We ran r²SCAN on LiPtInO₄ (lithium platinum indium oxide) in Imma and found that its E_form is -1.43 eV per atom.

When CsCo₂Se₃ (cesium cobalt selenide) in Cmcm is calculated with r2SCAN+rVV10, the E_form is -0.61 eV per atom.

In experiments on NaAs (P212121), the formation enthalpy is -96.2 kJ/mol (single crystal, 298.15 K). When NaAs (sodium arsenide) in P2₁/c is calculated with r²SCAN, the E_form is -0.52 eV per atom.

When Ag2Au7In2 in Immm is calculated with r²SCAN, the E_form is -0.13 eV per atom.

We ran r2SCAN+U on BaYb₂CuO₅ (barium ytterbium copper oxide) in Pnma and found that its E_form is -2.84 eV per atom.

When the Sc-Ir-Ga compound Sc₅Ir₄Ga in P4/mmm is calculated with r²SCAN, the E_form is -1.03 eV per atom.

We ran r²SCAN on Ca₂PdPt₃As₄ (calcium palladium platinum arsenide) in P-4m2 and found that its E_form is -0.81 eV per atom.

When BiGeTe₃ in P2₁/m is calculated with r2SCAN+rVV10, the E_form is -0.10 eV per atom.

When Bi2CuAlS5 in Cmc21 is calculated with r²SCAN, the E_form is -0.57 eV per atom.

We ran r²SCAN on CaPuN₂ (calcium plutonium nitride) in R-3m and found that its E_form is -1.45 eV per atom.

We ran r²SCAN on V2Co3Al in Cmmm and found that its E_form is -0.29 eV per atom.

We ran r²SCAN on the Ta-Fe-Cu compound TaFe₄Cu in F-43m and found that its E_form is 0.09 eV per atom.

When GeBr₂ in P2₁/c is calculated with r2SCAN+rVV10, the E_form is -0.56 eV per atom.

We ran r²SCAN on VMnAlC (vanadium manganese aluminum carbide) in P-3m1 and found that its E_form is -0.40 eV per atom.

We ran r²SCAN on Ta2Co3Ni2 in C2/m and found that its E_form is -0.14 eV per atom.

We ran r2SCAN+rVV10 on C₅H₁₀N₂O₅ in C2/c and found that its E_form is -0.68 eV per atom.

When LaAgAl in Imm2 is calculated with r²SCAN, the E_form is -0.44 eV per atom.

We ran r²SCAN on CaScCu₂Si₂ (calcium scandium copper silicide) in P-3m1 and found that its E_form is -0.57 eV per atom.

We ran r²SCAN on HoAl3 in R-3m and found that its E_form is -0.47 eV per atom.

We ran r²SCAN on the Sr-Pt-Zn-Ga compound Sr₂Pt₄ZnGa₃ in P-4m2 and found that its E_form is -0.90 eV per atom.

We ran r²SCAN on Mn₂RhGe (manganese rhodium germanide) in F-43m and found that its E_form is -0.34 eV per atom.

When the Nb-Ni-Rh compound NbNi₂Rh₆ in C2/m is calculated with r²SCAN, the E_form is -0.18 eV per atom.

We ran r²SCAN on the La-Sc-Ni-Sn compound LaScNi₂Sn₂ in P-3m1 and found that its E_form is -0.69 eV per atom.

We ran r2SCAN+rVV10 on Cs₃USe₄ (cesium uranium selenide) in P2/c and found that its E_form is -1.49 eV per atom.